Relaxed structures from a DFT study of Cu substituting for Si at the coincidence interface of Si-terminated CoSi2(111) with N-terminated wurtzite AlN(000-1)

They can include metastable forms and reference structures, such as a clean host or a free molecule. Learned potentials proposed many of the starting structures, and made any amorphous part.

A slab (Al52Co36CuN52Si71, net moment 8 μB), relaxed in r2SCAN with the first 53 atoms held:
212
Lattice="11.2757 0 0 -5.6379 9.765 0 0 0 33.66" pbc="T T F"
N 0.176 6.709 13.651
N 9.715 0.719 13.846
N 4.488 2.232 13.799
N 7.559 2.936 13.782
N -0.649 3.712 13.794
N 2.351 4.533 13.793
N 5.415 5.24 13.789
N -2.798 5.924 13.778
N 3.19 7.514 13.79
N 6.253 8.213 13.85
N -2.012 8.928 13.806
N 0.988 9.7 13.783
N 1.488 1.466 13.862
Al 6.229 1.706 14.346
Al 3.259 0.918 14.441
Al 9.303 2.517 14.44
Al 4.09 4 14.354
Al 7.144 4.7 14.353
Al -1.04 5.482 14.376
Al 1.856 6.281 14.371
Al 4.889 6.96 14.434
Al -0.272 8.388 14.364
Al 1.117 3.248 14.46
Al -3.301 7.631 14.463
Al 2.716 9.279 14.459
Al 0.179 0.21 14.569
Si 2.111 7.807 16.637
Si -1.71 7.852 16.642
Si 2.057 1.276 16.737
Si 9.616 1.294 16.721
Si 0.177 4.501 16.654
Si 5.817 7.832 16.716
Si 5.848 1.311 16.752
Si 3.943 4.515 16.758
Si 7.682 4.557 16.756
Co 0.189 6.721 16.759
Co 0.189 0.208 17.189
Co 3.943 0.233 17.203
Co 7.775 0.165 17.151
Co -1.701 3.445 17.211
Co 1.996 3.418 17.222
Co 3.966 6.725 17.178
Co -3.564 6.808 17.154
Co 5.824 3.458 17.36
Si -1.681 5.663 17.95
Si 2.048 5.628 17.963
Si 0.211 8.884 17.974
Si 7.712 2.344 18.084
Si 0.158 2.354 18.128
Si 3.924 2.384 18.12
Si 5.842 5.656 18.052
Si -3.567 8.929 18.094
Si 3.972 8.88 18.094
N 3.216 0.968 6.536
N 9.28 2.467 6.5
N -1.122 5.465 6.547
N 4.951 6.967 6.5
N -0.26 8.471 6.539
N 0.175 0.207 6.617
N 6.244 1.714 6.627
N 1.04 3.209 6.616
N 4.081 3.969 6.551
N 7.112 4.72 6.626
N 1.91 6.225 6.621
N -3.29 7.731 6.614
N 2.782 9.23 6.613
Al 9.705 0.783 6.947
Al 4.462 2.234 6.927
Al -0.749 3.721 6.897
Al 5.327 5.244 6.912
Al 0.121 6.737 6.909
Al 3.282 7.458 6.939
Al 6.201 8.173 6.949
Al -1.95 9.019 6.909
Al 1.532 1.44 6.964
Al 7.609 2.947 6.953
Al 2.391 4.451 6.957
Al -2.805 5.96 6.95
Al 1.001 9.681 6.95
N 9.731 0.691 8.893
N 1.466 1.464 8.904
N 4.524 2.202 8.908
N 7.544 2.968 8.904
N -0.668 3.696 8.882
N 2.339 4.465 8.896
N 5.394 5.22 8.901
N -2.875 5.973 8.891
N 0.197 6.716 8.888
N 3.206 7.483 8.886
N 6.26 8.24 8.895
N -2.011 8.961 8.888
N 1.062 9.745 8.892
Al -1.113 5.453 9.342
Al -0.262 8.475 9.348
Al 0.181 0.21 9.448
Al 3.212 0.951 9.394
Al 6.247 1.719 9.432
Al 9.299 2.458 9.381
Al 1.045 3.213 9.432
Al 4.093 3.964 9.384
Al 7.111 4.718 9.427
Al 1.918 6.223 9.404
Al 4.954 6.976 9.384
Al -3.296 7.723 9.429
Al 2.784 9.229 9.428
N 3.204 0.952 11.349
N 9.299 2.456 11.332
N 4.084 3.975 11.339
N -1.12 5.448 11.282
N 1.931 6.23 11.313
N 4.948 6.987 11.336
N -0.27 8.48 11.289
N 2.778 9.241 11.349
N 0.181 0.21 11.376
N 6.243 1.711 11.358
N 1.065 3.21 11.358
N 7.126 4.71 11.352
N -3.302 7.707 11.354
Al 0.175 6.718 11.764
Al 9.723 0.715 11.907
Al 1.482 1.459 11.917
Al 4.498 2.216 11.862
Al 7.564 2.951 11.859
Al -0.674 3.714 11.854
Al 2.351 4.488 11.864
Al 5.39 5.232 11.856
Al -2.831 5.955 11.854
Al 3.212 7.489 11.862
Al 6.249 8.222 11.91
Al -1.998 8.959 11.861
Al 1.026 9.71 11.857
Si -3.571 6.733 19.533
Si 0.191 6.72 19.49
Si 3.953 6.718 19.544
Si 0.187 0.207 19.571
Si 3.944 0.218 19.559
Si 7.717 0.191 19.552
Si -1.688 3.463 19.567
Si 2.054 3.459 19.574
Si 5.815 3.471 19.635
Co 2.048 5.65 20.244
Co -1.666 5.659 20.247
Co 7.715 2.363 20.318
Co 5.829 5.662 20.342
Co -3.568 8.892 20.307
Co 0.185 8.859 20.257
Co 0.193 2.372 20.375
Co 3.924 2.374 20.378
Co 3.955 8.874 20.353
Si 2.064 1.29 21.143
Si 5.833 1.275 21.068
Si 9.58 1.287 21.095
Si 0.196 4.559 21.099
Si 3.928 4.57 21.089
Si 7.726 4.552 21.054
Si -1.687 7.804 21.101
Si 2.067 7.791 21.103
Si 5.832 7.807 21.129
Si -3.558 8.886 22.516
Si 7.709 2.378 22.609
Si -1.666 5.636 22.585
Si 2.064 5.641 22.576
Si 5.815 5.642 22.64
Si 0.204 8.872 22.591
Si 0.2 2.394 22.665
Si 3.937 2.392 22.664
Si 3.942 8.874 22.651
Co 7.721 4.521 23.346
Co 5.861 1.298 23.358
Co 9.554 1.31 23.385
Co 0.202 4.566 23.405
Co 3.93 4.568 23.403
Co -1.73 7.829 23.443
Co 2.064 7.789 23.408
Co 2.07 1.226 23.491
Co 5.89 7.84 23.48
Si 0.075 0.275 24.085
Si 4.071 0.26 24.068
Si 5.835 3.464 24.132
Si -3.551 6.589 24.062
Si 7.705 0.204 24.158
Si -1.686 3.471 24.151
Si 2.067 3.468 24.203
Si 0.19 6.722 24.212
Si 3.949 6.727 24.202
Cu -3.565 8.889 25.037
Si 5.811 1.28 25.679
Si 9.606 1.285 25.7
Si 0.204 4.568 25.712
Si 3.932 4.563 25.711
Si 7.713 4.575 25.671
Si 2.064 7.789 25.715
Si 2.069 1.437 25.804
Si -1.562 7.734 25.764
Si 5.706 7.738 25.796
Co 0.249 0.177 26.34
Co 3.895 0.176 26.329
Co -3.565 6.785 26.324
Co 7.708 0.227 26.445
Co -1.701 3.461 26.438
Co 5.842 3.46 26.419
Co 2.071 3.516 26.532
Co 3.91 6.699 26.533
Co 0.222 6.704 26.557
Si 0.15 2.393 27.081
Si 3.995 2.389 27.069
Si 7.705 2.385 27.051
Si -1.707 5.597 27.085
Si 5.847 5.594 27.068
Si 0.217 8.924 27.089
Si 3.92 8.921 27.084
Si 2.067 5.641 27.251

A slab (Al52Co36CuN52Si71, net moment 8 μB), relaxed in r2SCAN with the first 53 atoms held:
212
Lattice="11.2757 0 0 -5.6379 9.765 0 0 0 33.66" pbc="T T F"
N 0.176 6.709 13.651
N 9.715 0.719 13.846
N 4.488 2.232 13.799
N 7.559 2.936 13.782
N -0.649 3.712 13.794
N 2.351 4.533 13.793
N 5.415 5.24 13.789
N -2.798 5.924 13.778
N 3.19 7.514 13.79
N 6.253 8.213 13.85
N -2.012 8.928 13.806
N 0.988 9.7 13.783
N 1.488 1.466 13.862
Al 6.229 1.706 14.346
Al 3.259 0.918 14.441
Al 9.303 2.517 14.44
Al 4.09 4 14.354
Al 7.144 4.7 14.353
Al -1.04 5.482 14.376
Al 1.856 6.281 14.371
Al 4.889 6.96 14.434
Al -0.272 8.388 14.364
Al 1.117 3.248 14.46
Al -3.301 7.631 14.463
Al 2.716 9.279 14.459
Al 0.179 0.21 14.569
Si 2.111 7.807 16.637
Si -1.71 7.852 16.642
Si 2.057 1.276 16.737
Si 9.616 1.294 16.721
Si 0.177 4.501 16.654
Si 5.817 7.832 16.716
Si 5.848 1.311 16.752
Si 3.943 4.515 16.758
Si 7.682 4.557 16.756
Co 0.189 6.721 16.759
Co 0.189 0.208 17.189
Co 3.943 0.233 17.203
Co 7.775 0.165 17.151
Co -1.701 3.445 17.211
Co 1.996 3.418 17.222
Co 3.966 6.725 17.178
Co -3.564 6.808 17.154
Co 5.824 3.458 17.36
Si -1.681 5.663 17.95
Si 2.048 5.628 17.963
Si 0.211 8.884 17.974
Si 7.712 2.344 18.084
Si 0.158 2.354 18.128
Si 3.924 2.384 18.12
Si 5.842 5.656 18.052
Si -3.567 8.929 18.094
Si 3.972 8.88 18.094
N 3.216 0.968 6.537
N 9.28 2.467 6.501
N 4.081 3.968 6.55
N -1.122 5.465 6.548
N 4.951 6.968 6.501
N -0.26 8.471 6.538
N 0.175 0.207 6.617
N 6.244 1.714 6.627
N 1.04 3.209 6.616
N 7.111 4.72 6.625
N 1.91 6.225 6.621
N -3.29 7.731 6.614
N 2.782 9.23 6.613
Al 9.705 0.783 6.947
Al 4.462 2.234 6.927
Al -0.749 3.721 6.897
Al 5.327 5.243 6.912
Al 0.121 6.737 6.909
Al 3.281 7.458 6.939
Al 6.202 8.173 6.949
Al -1.95 9.019 6.909
Al 1.001 9.681 6.949
Al 1.532 1.44 6.964
Al 7.609 2.947 6.953
Al 2.391 4.451 6.957
Al -2.806 5.96 6.95
N 9.731 0.691 8.894
N 1.466 1.464 8.904
N 4.523 2.202 8.908
N 7.544 2.968 8.904
N -0.668 3.696 8.882
N 2.339 4.465 8.897
N 5.394 5.22 8.902
N -2.875 5.973 8.891
N 0.197 6.717 8.888
N 3.206 7.483 8.887
N 6.259 8.24 8.896
N -2.011 8.961 8.887
N 1.062 9.745 8.892
Al -1.113 5.454 9.343
Al -0.262 8.475 9.348
Al 0.181 0.21 9.448
Al 3.212 0.951 9.395
Al 6.247 1.719 9.431
Al 9.299 2.458 9.382
Al 1.045 3.213 9.432
Al 4.093 3.964 9.384
Al 7.111 4.718 9.427
Al 1.918 6.223 9.403
Al 4.954 6.976 9.384
Al -3.296 7.723 9.428
Al 2.784 9.23 9.428
N 3.204 0.952 11.349
N 9.299 2.456 11.333
N 4.084 3.975 11.339
N -1.12 5.448 11.282
N 1.931 6.23 11.313
N 4.948 6.987 11.337
N -0.27 8.48 11.29
N 2.777 9.241 11.349
N 0.181 0.21 11.376
N 6.243 1.711 11.357
N 1.065 3.21 11.358
N 7.126 4.71 11.352
N -3.302 7.707 11.354
Al 0.175 6.718 11.764
Al 9.723 0.715 11.907
Al 1.483 1.459 11.916
Al 4.498 2.216 11.862
Al 7.564 2.951 11.859
Al -0.674 3.714 11.854
Al 2.351 4.488 11.864
Al 5.39 5.232 11.856
Al -2.832 5.955 11.854
Al 3.211 7.489 11.862
Al 6.249 8.222 11.909
Al -1.998 8.958 11.861
Al 1.026 9.711 11.857
Si 7.718 0.203 19.548
Si -3.571 6.735 19.538
Si 0.19 6.721 19.492
Si 3.956 6.72 19.544
Si 0.188 0.206 19.579
Si 3.944 0.218 19.565
Si -1.697 3.456 19.563
Si 2.055 3.455 19.576
Si 5.826 3.465 19.624
Co -1.671 5.648 20.232
Co 2.051 5.649 20.24
Co 0.193 8.869 20.243
Co 7.713 2.365 20.339
Co 5.833 5.651 20.322
Co -3.568 8.894 20.344
Co 3.949 8.885 20.342
Co 0.181 2.373 20.366
Co 3.937 2.377 20.361
Si 2.068 1.294 21.123
Si 5.828 1.269 21.073
Si 9.58 1.288 21.118
Si 0.188 4.56 21.082
Si 3.933 4.569 21.062
Si 7.728 4.561 21.056
Si -1.682 7.801 21.083
Si 2.064 7.799 21.085
Si 5.831 7.803 21.108
Si 7.727 2.367 22.64
Si -1.677 5.638 22.575
Si 2.068 5.638 22.581
Si 5.837 5.649 22.628
Si 0.199 8.879 22.583
Si 3.954 8.883 22.649
Si 0.195 2.379 22.665
Si 3.943 2.37 22.656
Si -3.556 8.887 22.65
Co 5.835 1.246 23.376
Co 2.066 1.287 23.423
Co 9.599 1.283 23.419
Co 0.195 4.566 23.374
Co 3.918 4.576 23.366
Co 7.751 4.569 23.361
Co -1.668 7.793 23.375
Co 2.062 7.795 23.376
Co 5.837 7.812 23.41
Cu 5.832 3.465 24.124
Si 0.196 0.205 24.195
Si 3.951 0.188 24.16
Si 7.716 0.187 24.161
Si -1.667 3.468 24.153
Si 2.061 3.472 24.157
Si -3.549 6.728 24.154
Si 0.197 6.719 24.175
Si 3.943 6.732 24.155
Si 2.068 1.282 25.717
Si 5.839 1.274 25.697
Si 9.61 1.281 25.713
Si 0.201 4.55 25.68
Si 3.948 4.553 25.689
Si 7.73 4.551 25.687
Si -1.674 7.798 25.681
Si 2.077 7.798 25.682
Si 5.839 7.814 25.707
Co -1.679 3.455 26.444
Co 2.08 3.457 26.447
Co 5.84 3.46 26.446
Co -3.562 6.717 26.445
Co 3.965 6.718 26.446
Co 0.201 0.204 26.495
Co 3.956 0.206 26.451
Co 7.722 0.207 26.452
Co 0.202 6.715 26.473
Si 0.199 2.389 27.118
Si 3.959 2.376 27.086
Si 7.717 2.377 27.087
Si -1.682 5.628 27.093
Si 2.083 5.629 27.096
Si 5.839 5.629 27.084
Si -3.548 8.877 27.12
Si 0.2 8.886 27.099
Si 3.948 8.878 27.122

A slab (Al52Co36CuN52Si71, net moment 8 μB), relaxed in r2SCAN with the first 53 atoms held:
212
Lattice="11.2757 0 0 -5.6379 9.765 0 0 0 33.66" pbc="T T F"
N 0.176 6.709 13.651
N 9.715 0.719 13.846
N 4.488 2.232 13.799
N 7.559 2.936 13.782
N -0.649 3.712 13.794
N 2.351 4.533 13.793
N 5.415 5.24 13.789
N -2.798 5.924 13.778
N 3.19 7.514 13.79
N 6.253 8.213 13.85
N -2.012 8.928 13.806
N 0.988 9.7 13.783
N 1.488 1.466 13.862
Al 6.229 1.706 14.346
Al 3.259 0.918 14.441
Al 9.303 2.517 14.44
Al 4.09 4 14.354
Al 7.144 4.7 14.353
Al -1.04 5.482 14.376
Al 1.856 6.281 14.371
Al 4.889 6.96 14.434
Al -0.272 8.388 14.364
Al 1.117 3.248 14.46
Al -3.301 7.631 14.463
Al 2.716 9.279 14.459
Al 0.179 0.21 14.569
Si 2.111 7.807 16.637
Si -1.71 7.852 16.642
Si 2.057 1.276 16.737
Si 9.616 1.294 16.721
Si 0.177 4.501 16.654
Si 5.817 7.832 16.716
Si 5.848 1.311 16.752
Si 3.943 4.515 16.758
Si 7.682 4.557 16.756
Co 0.189 6.721 16.759
Co 0.189 0.208 17.189
Co 3.943 0.233 17.203
Co 7.775 0.165 17.151
Co -1.701 3.445 17.211
Co 1.996 3.418 17.222
Co 3.966 6.725 17.178
Co -3.564 6.808 17.154
Co 5.824 3.458 17.36
Si -1.681 5.663 17.95
Si 2.048 5.628 17.963
Si 0.211 8.884 17.974
Si 7.712 2.344 18.084
Si 0.158 2.354 18.128
Si 3.924 2.384 18.12
Si 5.842 5.656 18.052
Si -3.567 8.929 18.094
Si 3.972 8.88 18.094
N 3.216 0.968 6.537
N 9.28 2.467 6.501
N -1.122 5.465 6.549
N 4.951 6.968 6.5
N -0.26 8.471 6.538
N 0.176 0.207 6.617
N 6.244 1.714 6.627
N 1.04 3.209 6.616
N 4.081 3.968 6.55
N 7.111 4.72 6.625
N 1.91 6.225 6.622
N -3.29 7.731 6.615
N 2.782 9.23 6.613
Al 9.705 0.783 6.947
Al 4.462 2.233 6.928
Al -0.749 3.72 6.897
Al 5.327 5.244 6.912
Al 0.121 6.737 6.909
Al 3.281 7.458 6.939
Al 6.201 8.173 6.949
Al -1.95 9.019 6.909
Al 1.001 9.681 6.949
Al 1.532 1.44 6.965
Al 7.609 2.946 6.953
Al 2.391 4.451 6.957
Al -2.806 5.96 6.951
N 9.731 0.691 8.894
N 1.466 1.464 8.904
N 4.523 2.202 8.908
N 7.544 2.968 8.904
N -0.668 3.696 8.882
N 2.34 4.465 8.897
N 5.394 5.22 8.902
N -2.876 5.972 8.892
N 0.197 6.716 8.889
N 3.206 7.483 8.887
N 6.259 8.24 8.896
N -2.011 8.961 8.888
N 1.062 9.744 8.892
Al -1.113 5.453 9.343
Al -0.262 8.475 9.348
Al 0.181 0.21 9.448
Al 3.212 0.951 9.394
Al 6.247 1.718 9.431
Al 9.299 2.458 9.382
Al 1.045 3.213 9.432
Al 4.093 3.964 9.385
Al 7.111 4.718 9.427
Al 1.918 6.223 9.403
Al 4.954 6.976 9.384
Al -3.296 7.723 9.428
Al 2.784 9.229 9.428
N 3.204 0.952 11.349
N 9.299 2.456 11.333
N 4.084 3.975 11.34
N -1.12 5.448 11.282
N 1.931 6.23 11.313
N 4.948 6.986 11.337
N -0.27 8.48 11.29
N 2.777 9.241 11.349
N 0.181 0.21 11.377
N 6.243 1.71 11.357
N 1.065 3.21 11.358
N 7.126 4.71 11.352
N -3.302 7.707 11.354
Al 0.175 6.718 11.764
Al 9.723 0.714 11.907
Al 1.483 1.459 11.916
Al 4.498 2.216 11.862
Al 7.564 2.951 11.859
Al -0.674 3.714 11.854
Al 2.351 4.488 11.864
Al 5.39 5.232 11.856
Al -2.831 5.955 11.854
Al 3.211 7.489 11.862
Al 6.249 8.222 11.91
Al -1.998 8.958 11.861
Al 1.026 9.71 11.857
Si 7.716 0.203 19.548
Si -3.57 6.733 19.539
Si 0.189 6.721 19.479
Si 3.954 6.718 19.546
Si 0.188 0.207 19.577
Si 3.946 0.217 19.565
Si -1.699 3.46 19.564
Si 2.055 3.458 19.577
Si 5.826 3.465 19.633
Co -1.667 5.652 20.224
Co 2.045 5.651 20.233
Co 0.193 8.864 20.235
Co 7.715 2.363 20.345
Co 5.833 5.653 20.328
Co -3.564 8.891 20.344
Co 3.945 8.884 20.342
Co 0.18 2.378 20.366
Co 3.934 2.375 20.367
Si 2.062 1.29 21.114
Si 5.828 1.27 21.087
Si 9.585 1.286 21.112
Si 0.186 4.556 21.074
Si 3.933 4.569 21.078
Si 7.728 4.561 21.073
Si -1.685 7.803 21.072
Si 2.068 7.801 21.076
Si 5.83 7.809 21.101
Si 7.717 2.374 22.645
Si -1.693 5.632 22.566
Si 2.082 5.63 22.571
Si 5.835 5.64 22.634
Si 0.197 8.897 22.572
Si 3.949 8.884 22.65
Si 0.194 2.385 22.666
Si 3.95 2.376 22.661
Si -3.557 8.888 22.652
Co 2.068 1.292 23.411
Co 5.834 1.29 23.386
Co 9.594 1.287 23.408
Co 0.194 4.534 23.378
Co 7.714 4.549 23.373
Co 3.953 4.554 23.378
Co -1.699 7.814 23.374
Co 2.091 7.812 23.379
Co 5.835 7.81 23.398
Cu 0.193 6.722 24.114
Si 0.194 0.207 24.178
Si 3.952 0.214 24.163
Si 7.712 0.212 24.163
Si -1.691 3.46 24.158
Si 2.079 3.464 24.16
Si 5.834 3.465 24.165
Si -3.567 6.716 24.156
Si 3.963 6.718 24.157
Si 2.078 1.292 25.709
Si 5.837 1.302 25.686
Si 9.596 1.291 25.708
Si 0.199 4.527 25.696
Si 3.966 4.544 25.68
Si 7.707 4.544 25.676
Si -1.698 7.814 25.694
Si 2.097 7.814 25.698
Si 5.838 7.803 25.701
Co -1.688 3.468 26.45
Co -3.559 6.71 26.449
Co 0.199 6.718 26.403
Co 3.959 6.71 26.449
Co 0.2 0.207 26.471
Co 3.965 0.212 26.455
Co 7.709 0.213 26.456
Co 2.086 3.468 26.453
Co 5.837 3.464 26.467
Si 0.197 2.388 27.1
Si 3.959 2.38 27.114
Si 7.714 2.381 27.113
Si -1.68 5.634 27.078
Si 2.076 5.635 27.081
Si 5.838 5.633 27.111
Si -3.552 8.881 27.102
Si 0.198 8.884 27.084
Si 3.949 8.883 27.101

A slab (Al52Co36CuN52Si71, net moment 8 μB), relaxed in r2SCAN with the first 53 atoms held:
212
Lattice="11.2757 0 0 -5.6379 9.765 0 0 0 33.66" pbc="T T F"
N 0.176 6.709 13.651
N 9.715 0.719 13.846
N 4.488 2.232 13.799
N 7.559 2.936 13.782
N -0.649 3.712 13.794
N 2.351 4.533 13.793
N 5.415 5.24 13.789
N -2.798 5.924 13.778
N 3.19 7.514 13.79
N 6.253 8.213 13.85
N -2.012 8.928 13.806
N 0.988 9.7 13.783
N 1.488 1.466 13.862
Al 6.229 1.706 14.346
Al 3.259 0.918 14.441
Al 9.303 2.517 14.44
Al 4.09 4 14.354
Al 7.144 4.7 14.353
Al -1.04 5.482 14.376
Al 1.856 6.281 14.371
Al 4.889 6.96 14.434
Al -0.272 8.388 14.364
Al 1.117 3.248 14.46
Al -3.301 7.631 14.463
Al 2.716 9.279 14.459
Al 0.179 0.21 14.569
Si 2.111 7.807 16.637
Si -1.71 7.852 16.642
Si 2.057 1.276 16.737
Si 9.616 1.294 16.721
Si 0.177 4.501 16.654
Si 5.817 7.832 16.716
Si 5.848 1.311 16.752
Si 3.943 4.515 16.758
Si 7.682 4.557 16.756
Co 0.189 6.721 16.759
Co 0.189 0.208 17.189
Co 3.943 0.233 17.203
Co 7.775 0.165 17.151
Co -1.701 3.445 17.211
Co 1.996 3.418 17.222
Co 3.966 6.725 17.178
Co -3.564 6.808 17.154
Co 5.824 3.458 17.36
Si -1.681 5.663 17.95
Si 2.048 5.628 17.963
Si 0.211 8.884 17.974
Si 7.712 2.344 18.084
Si 0.158 2.354 18.128
Si 3.924 2.384 18.12
Si 5.842 5.656 18.052
Si -3.567 8.929 18.094
Si 3.972 8.88 18.094
N 3.216 0.968 6.537
N 9.28 2.467 6.501
N -1.122 5.465 6.548
N 4.951 6.968 6.501
N -0.26 8.471 6.539
N 0.175 0.207 6.617
N 6.244 1.714 6.627
N 1.04 3.209 6.616
N 4.081 3.968 6.551
N 7.111 4.72 6.625
N 1.91 6.225 6.622
N -3.29 7.731 6.614
N 2.782 9.23 6.614
Al 9.705 0.783 6.947
Al 4.462 2.234 6.928
Al -0.749 3.721 6.897
Al 5.327 5.244 6.912
Al 0.121 6.737 6.909
Al 3.281 7.458 6.939
Al 6.202 8.173 6.949
Al -1.95 9.019 6.909
Al 1.001 9.681 6.95
Al 1.532 1.44 6.965
Al 7.609 2.947 6.953
Al 2.391 4.451 6.957
Al -2.806 5.96 6.951
N 9.731 0.691 8.894
N 1.466 1.464 8.904
N 4.523 2.202 8.908
N 7.544 2.968 8.904
N -0.668 3.696 8.882
N 2.34 4.465 8.897
N 5.394 5.22 8.902
N -2.875 5.973 8.891
N 0.197 6.717 8.889
N 3.206 7.483 8.887
N 6.259 8.24 8.896
N -2.011 8.961 8.888
N 1.062 9.745 8.892
Al -1.113 5.454 9.343
Al -0.262 8.475 9.348
Al 0.181 0.21 9.448
Al 3.212 0.951 9.394
Al 6.247 1.719 9.431
Al 9.299 2.458 9.382
Al 1.045 3.213 9.432
Al 4.093 3.964 9.385
Al 7.111 4.718 9.427
Al 1.918 6.223 9.403
Al 4.954 6.976 9.384
Al -3.296 7.723 9.428
Al 2.784 9.23 9.428
N 3.204 0.952 11.349
N 9.299 2.456 11.333
N 4.084 3.975 11.339
N -1.12 5.448 11.282
N 1.931 6.23 11.313
N 4.948 6.987 11.337
N -0.27 8.48 11.29
N 2.777 9.241 11.35
N 0.181 0.21 11.377
N 6.243 1.711 11.357
N 1.065 3.21 11.358
N 7.126 4.71 11.351
N -3.302 7.708 11.354
Al 0.175 6.718 11.764
Al 9.723 0.715 11.907
Al 1.483 1.459 11.916
Al 4.498 2.216 11.862
Al 7.564 2.951 11.859
Al -0.674 3.714 11.854
Al 2.351 4.488 11.864
Al 5.39 5.232 11.855
Al -2.832 5.955 11.854
Al 3.211 7.489 11.862
Al 6.249 8.222 11.91
Al -1.998 8.958 11.862
Al 1.026 9.711 11.857
Si 7.711 0.199 19.549
Si -3.568 6.736 19.537
Si 0.188 6.723 19.492
Si 3.954 6.719 19.544
Si 0.195 0.203 19.577
Si 3.945 0.214 19.563
Si -1.698 3.465 19.564
Si 2.056 3.459 19.576
Si 5.825 3.466 19.631
Co -1.67 5.66 20.238
Co 2.047 5.652 20.236
Co 0.185 8.863 20.249
Co 7.714 2.364 20.337
Co 5.834 5.653 20.325
Co -3.558 8.888 20.349
Co 3.949 8.884 20.331
Co 0.183 2.375 20.356
Co 3.935 2.375 20.363
Si 2.066 1.291 21.11
Si 5.827 1.271 21.077
Si 9.585 1.286 21.096
Si 0.188 4.56 21.078
Si 3.933 4.569 21.067
Si 7.727 4.561 21.062
Si -1.682 7.803 21.115
Si 2.066 7.8 21.079
Si 5.833 7.806 21.096
Si 0.192 2.377 22.65
Si 7.716 2.375 22.633
Si -1.677 5.63 22.576
Si 2.069 5.638 22.577
Si 5.834 5.64 22.632
Si -3.562 8.89 22.647
Si 0.205 8.885 22.584
Si 3.954 8.89 22.633
Si 3.952 2.377 22.658
Co 2.065 1.299 23.406
Co 5.841 1.285 23.373
Co 9.589 1.291 23.391
Co 0.196 4.548 23.368
Co 7.722 4.545 23.359
Co 3.945 4.56 23.366
Co -1.67 7.795 23.401
Co 2.079 7.804 23.369
Co 5.826 7.811 23.394
Si 3.957 0.222 24.149
Si 7.713 0.201 24.146
Si -1.682 3.465 24.14
Si 5.83 3.468 24.138
Si -3.575 6.708 24.139
Si 0.221 6.706 24.14
Si 0.189 0.211 24.154
Si 2.074 3.477 24.155
Si 3.948 6.718 24.152
Si 2.071 1.308 25.701
Si 5.843 1.305 25.674
Si 9.594 1.293 25.681
Si 0.21 4.539 25.669
Si 7.709 4.538 25.664
Si 3.955 4.551 25.661
Si 2.091 7.8 25.67
Si 5.82 7.803 25.692
Cu -1.679 7.805 25.761
Co 0.188 0.215 26.442
Co 3.96 0.24 26.438
Co 7.725 0.212 26.436
Co -1.681 3.455 26.43
Co 2.085 3.47 26.448
Co 5.832 3.469 26.431
Co -3.585 6.703 26.428
Co 0.223 6.704 26.431
Co 3.957 6.711 26.446
Si 0.198 2.388 27.08
Si 3.962 2.376 27.082
Si 7.712 2.382 27.071
Si -1.681 5.596 27.057
Si 2.068 5.64 27.088
Si 5.845 5.634 27.078
Si -3.589 8.904 27.067
Si 0.232 8.905 27.063
Si 3.953 8.885 27.082
